Formula	System	Functional	Remark	Infrared intensity (per cell, field normal to the surface) [km/mol]
Q³ α-cristobalite SiO2(101) surface (4.9 SiOH nm⁻²)	band of the antisymmetric Si-O stretch of O bonded to two Si (one mode per cell) at the reacting site after the step O-H* + Si(nPr)Cl3 → O-SiCl3* + C3H8, 1.6 nm² surface cell	DFT-PBEsol	not checked against measurements; the product may have lower forms	340
β-phase Si3N4 (0001) surface with areal densities of 6.0 NH2/nm² and 6.0 NH/nm²	band of the bend of NH bonded to two Si (mixed with the antisymmetric Si-N stretch of NH bonded to two Si; the higher in wavenumber of 2 such; one mode per cell) at the reacting site after the step N-H* + MoCl5 → N-MoCl4* + HCl, 1.5 nm² surface cell	rev-vdW-DF2	not checked against measurements; the product may have lower forms	18
Si(001)-2×1 with all other surface sites capped by H	band of the wag of SiH2 bonded to two Si (mixed with the bend of SiH bonded to Cl and two Si; one mode per cell) at the reacting site before the step Cl* + H* → HCl(g) (with both atoms from the first of two neighbouring top atoms that aren't dimerised (SiH-Cl and SiH-H); each site atom also has an outer H), 2.4 nm² surface cell	rev-vdW-DF2	not checked against measurements	0.0
OH-terminated α-Al2O3(0001) with 15.3 bridging OH nm⁻²	band of the O-H stretch of hydrogen-bonded OH bonded to two Al and Hf (2 modes per cell) at the reacting site after the step O-H* + Hf(MeCp)2Me(OMe) → O-Hf(MeCp)2(OMe)* + CH4, 1.4 nm² surface cell	DFT-PBEsol	not checked against measurements; the product may have lower forms	130